Computed values

Within PET-MAD-S 1.6 (machine-learned potential), MgPb2SnSe4 [No. 12] is found to have a volume of 27 Å³/atom. Within DFT (r2SCAN), a (100)-oriented NbPt3 surface [No. 59] (4.6 Å film) is found to have a mean distance to the nearest neighbour of 2.622 Å, a distance between the film's outermost nuclei of 2.532 Å and a shortest distance between two atoms of 2.612 Å. Within hybrid DFT (HSE06), CaRhSi [No. 129] is found to have a calculated band gap of 0.0 eV. HfTi3C3N [No. 160] was studied in DFT (r2SCAN), where its density of states within about 0.4 eV of the Fermi level equals 0.181 states/eV per atom. AgIn3Sn2S8 [R3m] was studied in DFT (r2SCAN) (remark: doubtful: the average over energy may be far from the value at the Fermi level itself, and can even change the other way), where its density of states within about 0.4 eV of the Fermi level equals 0.082 states/eV per atom. Within r²SCAN+rVV10+SOC, a (001)-oriented Ge4Si surface [No. 141] (14.0 Å film, hydrogen-capped) (remark: doubtful: it includes the strain energy of another functional's geometry) is found to have a surface energy relative to the bulk and H2 molecules of 0.740 J/m². Within MACE-MPA-0 (machine-learned potential), an yttrium dopant on a calcium site in beta-CaB2H8 [No. 84] (1 in 4) is found to have a substitution energy of 0.3 eV. As substituting for Te (next to 2 Mn and 1 Ti) in a sheet of Ti2MnTe6 (1 in 18) was studied in DFT (r2SCAN), where its work function equals 5.0 eV. Within DFT (PBEsol), a cadmium dopant on a ruthenium site in C54 RuAl2 (1 in 8) is found to have a substitution energy of 4.2 eV. A (110) slab of MgY2Au (about 8 Å thick) was studied in v2-sregTM, where its calculated band gap equals 0.0 eV. a (001)-oriented RhGa4 surface [No. 114] (9.7 Å film) was studied in hybrid DFT (HSE06), where its work function equals 4.4 eV. Within MS1, the neutral potassium vacancy in K2B2S7 [No. 2] (44-atom cell) is found to have a net spin moment of the cell of 1.003 μB and a largest spin moment on one atom of 0.068 μB. ZrCuGa [F-43m] was studied in DFT (r2SCAN), where its density of states within about 0.4 eV of the Fermi level equals 0.196 states/eV per atom. Within BLYP, KLiCdO2 [No. 12] is found to have a formation energy of -1.5 eV/atom. Within BEEF-vdW, In4HgTe3 [No. 13] (remark: doubtful: it includes the strain energy of another functional's geometry) is found to have a formation energy of -0.2 eV/atom. Within HISS, the (100) surface of Zr3Ir [I-42m] (13.3 Å film) (remark: doubtful: it includes the strain energy of another functional's geometry) is found to have a surface energy of 2.1 J/m2. Within DFT-LDA, the (001) surface of Mo [Pm-3n] (10.6 Å film) is found to have a work function of 4.4 eV. When Mo (Im-3m) is measured, the work function is 4.5 eV (single crystal, (001) face, thermionic emission). Zr3O [No. 182] was studied in LAK, where its density of states within about 0.4 eV of the Fermi level equals 0.581 states/eV per atom. Within DFT (PBEsol), Pt4Ni5 [No. 139] is found to have a formation energy of -0.1 eV/atom. Within LDA+SOC, the (001) face of VO (vanadium monoxide) [No. 129] (13.4 Å film) is found to have a net magnetic moment of 0.1 μB/atom. Within DFT (PBEsol), an arsenic dopant on a silicon site (5-fold site) in Y2NbIr4Si3 [No. 115] (1 in 12) is found to have a density of states within about 0.4 eV of the Fermi level of 0.573 states/eV per atom. Within TM, a (100)-oriented IrNi surface [No. 141] (5.4 Å film) is found to have a density of states within about 0.2 eV of the Fermi level of 1.605 states/eV per atom. Ba substituting for K in Cs2KRhF6 [Fm-3m] (1 in 4) was studied in hybrid DFT (HSE06), where its calculated widest gap near the Fermi level equals 3.080 eV, its calculated gap between filled and empty levels equals 0.000 eV, its net spin moment of the cell equals 1 μB and its largest spin moment on one atom equals 0.269 μB. Within r²SCAN+SOC, a (010)-oriented HfZr2N surface [No. 71] (6.6 Å film) is found to have a density of states within about 0.2 eV of the Fermi level of 0.728 states/eV per atom. A tellurium dopant on a selenium site in Y3Se2 [No. 164] (1 in 14) was studied in rMS-RPBEl, where its density of states within about 0.4 eV of the Fermi level equals 0.697 states/eV per atom. NaAlSi [No. 129] was studied in DFT (r2SCAN), where its calculated band gap equals 0.0 eV. In the lab, it shows a band gap of 0 eV (a metal, no gap). Within DFT (PBEsol), a (10-11) film of Ta6Mo (about 8 Å thick ({653} on the underlying cubic axes), with V for the outermost Ta) is found to have a density of states within about 0.2 eV of the Fermi level of 1.163 states/eV per atom, a spin polarisation near the Fermi level of -3.49 % and a largest spin moment on one atom of 1.089 μB. La8Sb2Te4SeS [No. 12] was studied in DFT (r2SCAN), where its density equals 6.269 g/cm³, its mean distance to the nearest neighbour equals 3.121 Å, its lattice constant a equals 15.59 Å, its lattice constant b equals 9.010 Å, its lattice constant c equals 9.083 Å and its β of the conventional cell equals 124.8 °. CrCo5 [No. 6] was studied in DFT (PBEsol) (remark: doubtful: it relaxed to a cell whose proportions differ from the given one's by over 8%), where its volume equals 10 Å³/atom. Within hybrid DFT (HSE06), a neutral rubidium interstitial in Rb2CN2 (rubidium carbodiimide) [No. 12] (35-atom cell) is found to have a calculated widest gap near the Fermi level of 2.727 eV, a calculated gap between filled and empty levels of 0.856 eV, a net spin moment of the cell of 1 μB and a largest spin moment on one atom of 0.028 μB. Within Stillinger-Weber (force field), CdHgZn2Se4 [No. 6] is found to have a bulk modulus of 60 GPa. The neutral sulfur vacancy (site 3 of 4) in TaNb2MoS8 [No. 25] (24-atom cell, from the pure elements) was studied in PET-MAD-S 1.6 (machine-learned potential) (remark: doubtful: it includes the strain energy of another functional's geometry), where its formation energy equals 3.2 eV.